{"formula": "HfZrTiN3", "sg": "P3m1", "case": "neutral Ti-on-Zr antisite, 24-atom cell, from the pure elements", "xc": "DFT-PBE", "ΔE_f [eV]": 0.00}
{"formula": "CuCrS2 (copper chromium disulfide)", "sg": "R3m, rhombohedral", "case": "neutral native S interstitial (S_i), relative to the pure elements, supercell of 28 atoms", "xc": "WC", "remark": "doubtful: it includes the strain energy of another functional's geometry", "ΔE_f [eV]": 1.18}
{"formula": "Y3Pd4", "sg": "R-3, rhombohedral", "case": "neutral antisite Y on the Pd sublattice (Y_Pd) (site 2 of 3), 28-atom cell, Pd-rich growth conditions", "xc": "AM05", "remark": "doubtful: it includes the strain energy of another functional's geometry", "ΔE_f [eV]": 3.05}
{"formula": "HfSnGe2O8", "sg": "I-4, tetragonal", "case": "neutral H at an interstitial site (H_i), relative to the pure elements, supercell of 24 atoms", "xc": "MACE-MPA-0 (machine-learned potential)", "ΔE_f [eV]": 0.18}
{"formula": "Bi3SbSe6", "case": "neutral Se-site vacancy (V_Se) (site 3 of 6) in a sheet, relative to the pure elements, supercell of 20 atoms", "xc": "MACE-MPA-0 (machine-learned potential)", "ΔE_f [eV]": 1.85}
{"formula": "R8 germanium", "case": "neutral vacancy (V_Ge) (site 1 of 2), relative to the pure elements, supercell of 32 atoms", "xc": "SCAN", "remark": "doubtful: it includes the strain energy of another functional's geometry", "ΔE_f [eV]": 1.85}
{"formula": "CsO2 (cesium superoxide)", "sg": "I4/mmm, tetragonal", "case": "neutral O-site vacancy (V_O), -2% biaxial (001) strain, 24-atom supercell, Cs-rich conditions", "xc": "AM05", "remark": "doubtful: it includes the strain energy of another functional's geometry", "ΔE_f [eV]": 0.47}
{"formula": "ordered Zn0.25Cd0.75O", "sg": "P-43m, cubic", "case": "neutral O-site vacancy (V_O), relative to the pure elements, supercell of 32 atoms", "xc": "PBE+D3(BJ)", "remark": "doubtful: it includes the strain energy of another functional's geometry", "ΔE_f [eV]": 3.01}
{"formula": "La2O3 (lanthana)", "sg": "C2/m, monoclinic", "case": "neutral O-site vacancy (V_O) (4-fold site), -2.4% biaxial (10-10) strain, 30-atom supercell, O-rich conditions", "xc": "MACE-MPA-0 (machine-learned potential)", "ΔE_f [eV]": 5.96}
{"formula": "In3GaAs4", "sg": "P-43m", "case": "neutral In vacancy, 32-atom cell, from the pure elements", "xc": "PET-OMat-S (machine-learned potential)", "ΔE_f [eV]": 2.93}
{"formula": "YB6 (yttrium hexaboride)", "sg": "Pm-3m, cubic", "case": "neutral B-site vacancy (V_B), 28-atom cell, Y-rich growth conditions", "xc": "DFT-PBEsol", "ΔE_f [eV]": 2.32}
{"formula": "ScAl5N6", "sg": "R3, rhombohedral", "case": "neutral N-site vacancy (V_N) (site 1 of 4), relative to the pure elements, supercell of 24 atoms", "xc": "DFT-PBE", "ΔE_f [eV]": 5.53}